DFT results

RbZn₄(BO₃)₃ (P2/c, monoclinic), Rb vacancy defect by DD-RSH-CAM (remark: further charges may be stable) -> (0/-1) defect level above the top of the valence band 2.42 eV, (0/-1) defect level below the bottom of the conduction band 4.88 eV
Ba(OH)Br (barium hydroxide bromide) (Pnma, orthorhombic), Br on the O site by r2SCAN with HSE06 band edges -> (+1/-1) defect level above the top of the valence band 4.06 eV, (+1/-1) defect level below the bottom of the conduction band 1.69 eV